DFT results

When a Ga<sub>As</sub>-Se<sub>As</sub> pair in gallium arsenide (GaAs) (charge -1, atom: Se with 4 Ga at 2.51 to 2.65 Å, part of the defect) is calculated with r2SCAN meta-GGA, the Se Bader charge q (ground state) is -0.74 e. When H<sub>i</sub> in zinc selenide (ZnSe) (charge +1, atom: Se with 1 H at 1.48 Å and 3 Zn at 2.53 Å, 1.5 Å from the defect) is calculated with r2SCAN meta-GGA, the Se Bader charge q (ground state) is -0.30 e and the shift in the QTAIM atomic charge of Se from its value in the defect-free crystal is 0.50 e.